First-principles data

Compound, System, Functional, Remark, C_Q(⁷⁵As) [MHz], Quadrupole asymmetry parameter, Atomic spin population (Voronoi partitioning) [electrons], Site-projected net spin of s character (PAW sphere) [electrons], p-orbital spin population in the atom's PAW sphere [electrons], d-orbital spin population in the atom's PAW sphere [electrons]
ZB GaAs, "antisite arsenic on the gallium sublattice complexed with antisite gallium on the arsenic sublattice, charge -1, spin 1/2, about C3v symmetry, nucleus: As with 3 Ga at 2.46 Å and 1 As at 2.52 Å, with the most spin, mean of 3 alike", HSE06 hybrid DFT, this charge is never the stable one, 89.6, 0.17, 0.150, 0.012, 0.067, 0.001